ZrSiO4 in I41/amd, vacancy of O, net spin 1 μB at charge +1 and 0 μB at charge 0
functional: r2SCAN + one-dimensional multiphonon theory with HSE06 coupling
remark: one charge is never the lowest (negative U); other routes probably dominate; such values missed their lab check badly, and real capture can be far faster
electron-capture cross section of the +1 charge state at 300 K, direct multiphonon process: 2.5e-19 cm²
σp (direct multiphonon, 300 K, q = 0): 7.7e-21 cm²

rutile SnO2, Mg_{Sn} center, N↑ − N↓ equivalent to 1 μB at q = -1 and 0 μB at q = -2
functional: HSE06 + one-dimensional multiphonon theory
remark: the carrier moves to other atoms on the way, and a lower barrier may exist; near or past the s-wave limit, so it only shows fast capture; such values missed their lab check badly, and real capture can be far faster
σp (direct multiphonon, 300 K, q = -2): 3.1e-13 cm²
σp (direct multiphonon, 150 K, q = -2): 5.3e-13 cm²
σp (direct multiphonon, 450 K, q = -2): 2.6e-13 cm²
Cp (300 K, direct multiphonon capture, defect charge q = -2 before capture): 3e-06 cm³/s
thermal activation energy of σp near 300 K, hole capture by the defect in charge state -2: -0.01 eV

wurtzite GaN in P63mc, interstitial Ta, net spin 1 μB at charge +4 and 0 μB at charge +3, in a metastable form at charge +4
functional: HSE06 + one-dimensional multiphonon theory
remark: the same atoms are lower as another defect; an unsure charge correction; from an extrapolated curve; other routes probably dominate; such values missed their lab check badly, and real capture can be far faster
electron-capture cross section of the +4 charge state at 300 K, direct multiphonon process: 4.1e-22 cm²
electron-capture cross section of the +4 charge state at 150 K, direct multiphonon process: 2.3e-23 cm²
electron-capture cross section of the +4 charge state at 450 K, direct multiphonon process: 8.5e-21 cm²
nonradiative electron capture coefficient at 300 K, direct multiphonon emission, for a center initially in charge state +4: 1.1e-14 cm³/s
thermal activation energy of σn near 300 K, electron capture at q = +4: 0.17 eV

α-Al2O3 in R-3c, #167, nearest-neighbor Ga_{Al}–v_{O} pair, N↑ − N↓ equivalent to 0 μB at q = 0 and 1 μB at q = -1
functional: r2SCAN + one-dimensional multiphonon theory with HSE06 coupling
remark: the carrier changes its orbital on the way; from an extrapolated curve; such values missed their lab check badly, and real capture can be far faster
electron-capture cross section of the 0 charge state at 300 K, direct multiphonon process: 6.3e-17 cm²

alpha-quartz SiO2 in P3221, Ge on Si's site next to interstitial Na, net spin 0 μB at charge +1 and 1 μB at charge 0, in a metastable form at charge 0
functional: r2SCAN + one-dimensional multiphonon theory with HSE06 coupling
remark: one charge is never the lowest (negative U); such values missed their lab check badly, and real capture can be far faster
σp (direct multiphonon, 300 K, q = 0): 3e-24 cm²

beta-Si3N4 in P63/m, Al on Si's site next to a vacancy of N, on the N site with 3 Si neighbours at a mean 1.74 Å, net spin 1 μB at charge -1 and 0 μB at charge -2
functional: r2SCAN + one-dimensional multiphonon theory with HSE06 coupling
remark: the pair isn't bound at some charges; other routes probably dominate; such values missed their lab check badly, and real capture can be far faster
electron-capture cross section of the -1 charge state at 300 K, direct multiphonon process: 2.6e-21 cm²
σp (direct multiphonon, 300 K, q = -2): 4e-24 cm²

monoclinic HfO2 in P21/c, C on O's site next to La on Hf's site, on the O site with 3 Hf neighbours at a mean 2.08 Å, net spin 1 μB at charge +2 and 2 μB at charge +1, in a metastable form at charge +2
functional: DD-r2SCAN + one-dimensional multiphonon theory with HSE06 coupling
remark: it has rearranged away from the named sites; one charge is never the lowest (negative U); from an extrapolated curve; other routes probably dominate; such values missed their lab check badly, and real capture can be far faster
electron-capture cross section of the +2 charge state at 300 K, direct multiphonon process: 1.2e-22 cm²

4H-SiC in P6_3mc, #186, nearest-neighbor N_{C}–O_{C} pair, one C(h) and one C(k) site, total magnetic moment 1 μB in charge state 0 and 0 μB in charge state -1, metastable configuration for charge 0
functional: DD-r2SCAN + one-dimensional multiphonon theory with HSE06 coupling
remark: one charge is never the lowest (negative U); it has rearranged away from the named sites; one vibration describes it poorly; from an extrapolated curve; such values missed their lab check badly, and real capture can be far faster
electron-capture cross section of the 0 charge state at 300 K, direct multiphonon process: 3.6e-16 cm²

tetragonal SrTiO3 in I4/mcm, Mn on Ti's site, net spin 3 μB at charge 0 and 4 μB at charge -1
functional: HISS + one-dimensional multiphonon theory with HSE06 coupling
remark: the carrier changes its orbital on the way; depends on the cell's size; may include a distortion of the host itself; other routes probably dominate; such values missed their lab check badly, and real capture can be far faster
σp (direct multiphonon, 300 K, q = -1): 1.4e-17 cm²

zincite (ZnO), As_{O} center, total spin moment of 1 μB in the +2 charge state and 2 μB in the +1 charge state, with a metastable structure in the +2 charge state
functional: r2SCAN + one-dimensional multiphonon theory with HSE06 coupling
remark: one charge is never the lowest (negative U); one charge would lose its carrier to a band; from an extrapolated curve; other routes probably dominate; such values missed their lab check badly, and real capture can be far faster
electron-capture cross section of the +2 charge state at 300 K, direct multiphonon process: 6.7e-23 cm²

anatase TiO2 in I4_1/amd, #141, Al_{Ti} center, N↑ − N↓ equivalent to 1 μB at q = 0 and 0 μB at q = -1
functional: r2SCAN + one-dimensional multiphonon theory with HSE06 coupling
remark: the same atoms are lower as another defect; other routes probably dominate; such values missed their lab check badly, and real capture can be far faster
electron-capture cross section of the 0 charge state at 300 K, direct multiphonon process: 9e-21 cm²

zircon-type HfSiO4, vanadium on the Hf site, N↑ − N↓ equivalent to 0 μB at q = +1 and 1 μB at q = 0
functional: HISS + one-dimensional multiphonon theory with HSE06 coupling
remark: such values missed their lab check badly, and real capture can be far faster
σp (direct multiphonon, 300 K, q = 0): 1.7e-16 cm²